r2SCAN predicts that a dilute Sb dopant in NiPt₃Si₄ [No. 11] has an enthalpy of dissolution per Sb atom of 0.92 eV, a heat of solution of antimony at its solubility limit of 1.21 eV, a Sb impurity relaxation volume Ω_rel of 9.7 Å^3 and a heat of solution at saturation minus that from the element of 0.29 eV. r2SCAN gives YScAl [No. 62] (nonmagnetic calculation) a mass per unit volume of 3.71 g/cm^3, an atomization energy per atom of 4.25 eV atom⁻¹ and a density of states at the Fermi energy of 0.879 per eV per atom. r²SCAN+rVV10 gives RbNaAgSbSe₄ [No. 82] a V/N of 30 Å3/atom. r²SCAN+rVV10 predicts that the (0 1 0) Zn₄In₃GaAs₄Te₄ surface [No. 8] has a surface formation energy of 0.7 J/m².